First-principles data

Crystal; Case; Functional; Kinetic energy of the primary knock-on atom at 2.73 fs [eV]; Kinetic energy of the primary knock-on atom at 4.1 fs [eV]; Kinetic energy of the primary knock-on atom at 5.55 fs [eV]; Kinetic energy of the primary knock-on atom at 8.76 fs [eV]; Kinetic energy of the primary knock-on atom at 12.19 fs [eV]; Kinetic energy of the primary knock-on atom at 19.08 fs [eV]
silica; O primary knock-on atom (PKA), α-quartz structure, bonded to 2 Si, 180-atom cell at 0 K, kicked along [-0.02 0.02 0.01 -1], 43° from pointing at a bonded neighbour, on a line that passes 1.1 Å from the Si atom 1.2 Å ahead, one trajectory after a recoil of 22.6 eV; r²SCAN molecular dynamics; 19.50; 16.66; 15.00; 13.72; 10.92; 6.80